Calculated properties

Q: What does PBEsol give for the band of the antisymmetric Si-H stretch of SiH2 bonded to C and Si (one mode per cell) at the reacting site after the step Si2H6(g) → Si2H5* + H* (at the two atoms of one dimer (bare Si and bare C)) on clean, 2×1-reconstructed (001) face of silicon (computational cell 2.4 nm² in area) (remark: not checked against measurements; the product may have lower forms)?
A: The surface-normal component of the infrared intensity per cell is 0.4 km/mol.